- wurtzite boron phosphide, +1.6% biaxial strain in the (11-20) plane: GFN1-xTB (tight binding) hole conductivity effective mass (directional harmonic mean) 0.292 m₀, total energy per atom referenced to zero strain 7.655 meV/atom, mean in-plane normal stress in the tension-positive convention 6.225 GPa
- cubic cadmium fluoride, on the lattice of CaF2: GLLB-SC hole conductivity effective mass (directional harmonic mean) 3.346 m₀
- NaN3 (sodium azide) in R-3m, no. 166, started as R-3m: DFT (r2SCAN) hole conductivity effective mass (directional harmonic mean) 2.120 m₀
- antifluorite Na2Se in Fm-3m: mBJ hole conductivity effective mass (directional harmonic mean) 1.481 m₀
- AlBN2 in P-4m2, no. 115: MS2 (remark: doubtful) hole conductivity effective mass (directional harmonic mean) 0.709 m₀
- ZnInGaSe4 in I-4: DFT-LDA hole conductivity effective mass (directional harmonic mean) 0.221 m₀, G_Hill 24.12 GPa, isotropic Young's modulus in the Voigt–Reuss–Hill (VRH) scheme 61.40 GPa, elastic tensor component C11 66.87 GPa, elastic tensor component C12 41.58 GPa, elastic tensor component C13 32.06 GPa
- ordered Sc0.5In0.5N in P-4m2, no. 115, +0.5% biaxial strain in the (001) plane: DFT (PBE) hole conductivity effective mass (directional harmonic mean) 1.186 m₀, total energy per atom referenced to zero strain 0.252 meV/atom, mean in-plane normal stress in the tension-positive convention 0.637 GPa
- MgO in Fm-3m, at 4.5 GPa: r²SCAN+D4 hole conductivity effective mass (directional harmonic mean) 0.898 m₀
- InAl2As2Sb in I-4m2, no. 119: DFT (PBEsol) hole conductivity effective mass (directional harmonic mean) 0.128 m₀, G_Hill 31.14 GPa, isotropic Young's modulus in the Voigt–Reuss–Hill (VRH) scheme 79.58 GPa, elastic tensor component C11 107.8 GPa, elastic tensor component C12 26.01 GPa
- SrMg2N2 in P-3m1, no. 164, +1.6% biaxial strain in the (0001) plane: DFT (r2SCAN) hole conductivity effective mass (directional harmonic mean) 0.487 m₀, total energy per atom referenced to zero strain 4.837 meV/atom, mean in-plane normal stress in the tension-positive convention 3.414 GPa
- zinc-blende ZnTe, +1% biaxial strain in the (001) plane, other dimensions held: WC hole conductivity effective mass (directional harmonic mean) 0.172 m₀ [measured: unstrained ZnTe (F-43m): hole mass = 0.65 m_e (298 K)]
- rutile-type silica, at 2 GPa: DFT (PBE) hole conductivity effective mass (directional harmonic mean) 1.273 m₀
- Pb2MgSe2Te in I4/mmm, no. 139: DFT (PBEsol) hole conductivity effective mass (directional harmonic mean) 0.239 m₀
- Ba3PbSe4 in Pm-3m, no. 221: WC (remark: doubtful) hole conductivity effective mass (directional harmonic mean) 0.223 m₀
- zinc-blende GaP in F-43m, -0.8% biaxial strain in the (001) plane: revTPSS hole conductivity effective mass (directional harmonic mean) 0.218 m₀, total energy per atom referenced to zero strain 1.208 meV/atom, mean in-plane normal stress in the tension-positive convention -1.117 GPa [measured: unstrained GaP (F-43m): hole mass = 0.5 m_e (mean value)]
- ZnSiN2 (zinc silicon nitride) in R-3m, no. 166, -0.8% biaxial strain in the (0001) plane: mBJ hole conductivity effective mass (directional harmonic mean) 0.731 m₀
- NaCl-type strontium telluride, +1.2% biaxial strain in the (110) plane: DFT (PBEsol) hole conductivity effective mass (directional harmonic mean) 0.331 m₀, G_Hill 21.20 GPa, isotropic Young's modulus in the Voigt–Reuss–Hill (VRH) scheme 52.49 GPa, total energy per atom referenced to zero strain 2.149 meV/atom, mean in-plane normal stress in the tension-positive convention 0.804 GPa
- zinc-blende ZnS in F-43m, no. 216, +2% uniaxial strain along [110], other dimensions held: PBE+D3 hole conductivity effective mass (directional harmonic mean) 0.381 m₀, total energy per atom referenced to zero strain 3.025 meV/atom, tension-positive uniaxial stress 2.466 GPa [measured: unstrained ZnS (zincblende, F-43m): hole mass = 0.59 m_e (300 K)]
- ScGaAlN3 in P3m1, no. 156: DFT-LDA hole conductivity effective mass (directional harmonic mean) 0.690 m₀, G_Hill 166.4 GPa, isotropic Young's modulus in the Voigt–Reuss–Hill (VRH) scheme 410.1 GPa, elastic tensor component C11 511.6 GPa, elastic tensor component C12 143.9 GPa
- YGaN2 in P3m1, no. 156, -3% biaxial strain in the (0001) plane, other dimensions held: GLLB-SC (remark: doubtful) hole conductivity effective mass (directional harmonic mean) 2.890 m₀
- cubic lithium antimonide, -0.8% uniaxial strain along [110]: GLLB-SC hole conductivity effective mass (directional harmonic mean) 0.321 m₀
- Sc2AlN3 in I4/mmm, no. 139: TASK hole conductivity effective mass (directional harmonic mean) 0.405 m₀
- ScAlNAs in P3m1: DFT (PBEsol) hole conductivity effective mass (directional harmonic mean) 0.300 m₀
- ordered Ga0.5Al0.5N in R-3m, no. 166: DFT (PBEsol) (remark: doubtful) hole conductivity effective mass (directional harmonic mean) 0.863 m₀